DFT results

* 1T''-niobium ditelluride, Ta at the Nb position (site 1 of 2), site fraction 1/9: PBE+D3(BJ) substitution energy 0.35 eV
* rock-salt silver bromide (space group Fm-3m): r2SCAN theoretical widest DOS gap near the Fermi level E_F 1.245 eV, theoretical energy gap between occupied and unoccupied states 1.245 eV [experimental value: band gap = 2.6 eV]
* beta-silicon nitride (space group P63/m), neutral Si-site vacancy, periodic cell with 42 atoms: PBEsol (remark: doubtful: the moment doesn't fit the electron count, so bands are partly filled on this k-mesh) net magnetic moment of the simulation cell (spin only) 3.692 μ_B, highest spin moment of any atom 0.686 μ_B
* Cd5STe4 (space group Cm), P substituting for Te (site 1 of 4), 1 in 12: r2SCAN a-axis lattice constant 7.782 Å, lattice parameter b 4.495 Å, c lattice constant 18.73 Å, ⟨d⟩ from the doped site to its 4 NNs 2.508 Å, relative change in volume per atom -2.186 %
* In3GaO6 (space group R3): HSE06@PBE theoretical E_gap 2.91 eV
* monoclinic BiSb3Se4Te2 (space group Pm), two-dimensional crystal, 2L: SCAN (remark: doubtful) EA 4.83 eV
* monoclinic ZrTiSi2 (zirconium titanium silicide) (space group P21/m): LDA formation energy from the elements -0.89 eV per atom
* GaAl2Sb3 (space group P3m1), (11-20) surface, 6.6 Å film: PBEsol EA 4.66 eV
* trigonal BaCd2Sb2 (barium cadmium antimonide) (space group P-3m1), (10-11) slab, 7.3-Å-thick slab: LDA E_vac − E_VBM 3.81 eV
* tetragonal GeSi9 (space group I-4), Sb at the Si position (site 1 of 3), site fraction 1/27: LDA (remark: doubtful: it includes the strain energy of another functional's geometry) substitution energy 0.95 eV
* triclinic In6AlPAs6 (space group P1): PBEsol theoretical energy gap between occupied and unoccupied states 0.024 eV
* CdFeO2 (space group I4122): r2SCAN magnetic moment 1.00 μ_B/atom
* Ni2GeSi (space group Pmn21), (100) surface, 6.8 Å film: AM05 (remark: doubtful: it includes the strain energy of another functional's geometry) surface formation energy 1.98 J/m^2
* hexagonal niobium disulfide (NbS2) (space group P63mc), two-dimensional crystal, 2L: PBEsol electron work function 5.39 eV
* rhombohedral BaPbS2 (barium lead sulfide) (space group R-3m): PBEsol elastic constant C33 76.64 GPa, elastic constant C44 41.40 GPa
* trigonal Ni-In compound Ni2In3 (space group P-3m1), (0001) slab, 5.4-Å-thick slab: PBE surface formation energy 0.91 J/m^2
* monoclinic CdMgZn2S3Se (space group Cm): WC effective mass of electrons 0.16 m_e
* rutile tin dioxide, (110) slab, 6.8-Å-thick slab: HSE06@PBE theoretical minimum direct band gap 2.729 eV [experimental value: SnO2 (P42/mnm): band gap = 3.5 eV (n-type electrode)]
* CuAu-type LiBi, (110) slab, 11.8-Å-thick slab: PBE (remark: doubtful: it includes the strain energy of another functional's geometry) surface formation energy 0.31 J/m^2
* In4As2PSb (space group P-42m): PET-MAD-S 1.6 (machine-learned potential) polycrystalline longitudinal sound velocity 3.982 km s⁻¹, S-wave velocity of the polycrystalline material 2.093 km s⁻¹, Debye temperature (elastic) 226.2 K
* orthorhombic Ge5Si (space group Imm2), neutral interstitial Si, 54-atom supercell at -0.75% equibiaxial strain parallel to (001), Ge-rich growth conditions: r2SCAN (remark: doubtful: it includes the strain energy of another functional's geometry) defect formation enthalpy ΔH_f 4.48 eV
* tetragonal Ni-W compound NiW (space group P4/mmm), (110) slab, 5.6-Å-thick slab: PBEsol (remark: doubtful) density of states within about 0.2 eV of the Fermi energy 1.047 states/eV per atom
* orthorhombic W2Co2BP (space group Pmn21): MACE-MPA-0 (machine-learned potential) formation energy from the elements -0.45 eV per atom
* hexagonal boron nitride (BN) (space group P-6m2), two-dimensional crystal, thickness 1 layer: SevenNet-0 (machine-learned potential) (remark: doubtful: it includes the strain energy of another functional's geometry) formation energy from the elements -1.33 eV per atom
* orthorhombic GeSi3O8 (space group Cmmm), neutral Si-site vacancy (site 1 of 2), periodic cell with 24 atoms: r2SCAN net magnetic moment of the simulation cell (spin only) 3.97 μ_B, highest spin moment of any atom 0.495 μ_B
* monoclinic Bi2Sb2Se3S3 (space group Cm): PBE0@PBE theoretical minimum direct band gap 0.644 eV
* fluorite-type lutetium dihydride (space group Fm-3m), (110) slab, 7.0-Å-thick slab: PBEsol electron work function 2.03 eV
* orthorhombic SiGeO4 (space group Pnc2): SevenNet-0+D3(BJ) (machine-learned potential) alloy formation enthalpy from the Pbcn parent compounds GeO2 and SiO2 23.43 meV atom⁻¹
* trigonal MgCd5O6 (magnesium cadmium oxide) (space group P3m1): r2SCAN hole conductivity effective mass (directional harmonic mean) 0.384 m_e
* monoclinic InGa2Al3As2P4 (space group Cm): LDA theoretical E_gap 1.16 eV
* monoclinic Ta3NbTi2C6 (tantalum niobium titanium carbide) (space group Pm), neutral Ta-site vacancy (site 1 of 3), 24-atom supercell, referenced to the pure elements: PBE defect formation enthalpy ΔH_f 5.42 eV
* orthorhombic Ge2Si3 (space group Imm2), neutral Ge-on-Si antisite defect (site 4 of 6), periodic cell with 30 atoms: HSEsol theoretical widest DOS gap near the Fermi level E_F 0.892 eV, theoretical energy gap between occupied and unoccupied states 0.892 eV